Computed values

PET-OMat-S (machine-learned potential) predicts that SnGe₄C (#156) (remark: without LO-TO splitting) has a highest optical phonon frequency at Γ of 584 cm^-1.
r2SCAN+rVV10 predicts that MgKBO₃ (#194) (remark: without LO-TO splitting) has a highest optical phonon frequency at Γ of 1192 cm^-1.
LDA predicts that SnSiGe₂ (#156) (remark: without LO-TO splitting) has a highest optical phonon frequency at Γ of 355 cm^-1.
PET-MAD-S 1.6 (machine-learned potential) predicts that BaKI₃ (#127) (remark: without LO-TO splitting) has a highest optical phonon frequency at Γ of 133 cm^-1.